Computed values

| crystal | space group | system | theory | density of states within about 0.4 eV of the Fermi level [states/eV per atom] |
|---|---|---|---|---|
| ordered In0.875Al0.125P0.125Sb0.875 | #6 | mercury at the indium position (Hg_In) (site 6 of 7), dopant: Hg, 14.3% | vdW-DF-cx | 0.387 |
| Hf2Ta5C7 | #166 | tungsten at the tantalum position (W_Ta) (site 1 of 3), dopant: W, 20% | vdW-DF-cx | 0.289 |